DFT results

monoclinic Ir₂PdCuB₂ (Cc)
functional: LDA
remark: doubtful: it includes the strain energy of another functional's geometry
ΔHf: -0.19 eV per atom